DFT results

Au₂AgAl [P4/mmm]
functional: r2SCAN+D3(BJ)
computed energy band gap: 0.00 eV

CaMgBiI [R3̄m]
functional: mBEEF
electron band mass: 0.37 mₑ

BaSrCaWO6 [Cm]
functional: GGA-PBEsol
mean atomic volume: 14.1 Å³ per atom

Mg₂ZnO₃ [I4/mmm]
functional: GGA-PBEsol
frequency of the lowest Γ-point optical mode (negative values denote imaginary frequencies): 159.7 1/cm
average lattice thermal conductivity at room temperature: 18.51 W m-1 K-1
lattice thermal conductivity κ_⊥ (normal to c) at room temperature: 21.10 W m-1 K-1
average lattice thermal conductivity of the isotopically pure crystal at room temperature: 19.09 W m-1 K-1

Y2PBi [P4/nmm]
functional: LDA
mean atomic volume: 28.4 Å³ per atom

InGa5P5Sb [P3m1]
functional: sX-LDA
mean atomic volume: 22.1 Å³ per atom

VCu₃ [Pm3̄m]
functional: r2SCAN+rVV10
mean atomic volume: 12.4 Å³ per atom

CsAuAlF₆ [C2]
functional: v2-sregTM
average DOS within approximately ±0.2 eV of the Fermi level: 0.608 states/eV per atom

MgHg₄S₃Te₂ [R3m]
functional: r²SCAN
mean atomic volume: 29.3 Å³ per atom

AlIn3P2AsSb [P1], +1% uniaxial strain along [010]
functional: GGA-PBEsol
remark: without LO-TO splitting
highest optical phonon frequency at Γ: 402 1/cm

LaYMo₂N₆ [Pm], under uniaxial strain of +1.2% in the [001] direction
functional: GGA-PBEsol
mean atomic volume: 15.9 Å³ per atom

ZrNbGe2Sb2 [P4mm]
functional: HSE06
average DOS within approximately ±0.2 eV of the Fermi level: 0.226 states/eV per atom

Zn3Se2Te [Imm2], +3% biaxial strain in the (001) plane
functional: Stillinger-Weber (force field)
mean atomic volume: 25.4 Å³ per atom

Pb2MgSn2S5 [R-3m]
functional: PET-OMat-S (machine-learned potential)
remark: without LO-TO splitting
highest optical phonon frequency at Γ: 276 1/cm

InBiO₄ [P2/c], +3% biaxial strain parallel to (001), zero out-of-plane strain
functional: r²SCAN
E(ε) − E(0): 22.24 meV/atom
mean in-plane stress (negative in compression): 8.416 GPa

CoPdAgIn [Pmmm]
functional: CHGNet 0.3.0 (machine-learned potential)
remark: doubtful: it relaxed to a cell whose proportions differ from the given one's by over 8%; without LO-TO splitting
highest optical phonon frequency at Γ: 203 1/cm